Formula, Space group, Method, Calculated density [g/cc], Signed distance to the hull of all other phases (positive above) [meV/atom], Cohesive energy [eV per atom], DOS at the Fermi level [per eV per atom]
tetragonal Co3SnSi, "P4/nmm, #129", r2SCAN, 7.51, 52, 4.56, 0.49